| crystal | symmetry | system | theory | strain energy per atom [meV per atom] | mean in-plane stress (negative in compression) [GPa] |
|---|---|---|---|---|---|
| ordered Ga0.75Al0.25P0.75As0.25 | #8 | biaxial ε∥ = -1.5%, (010) plane | DFT-PBE | 5.104 | -2.523 |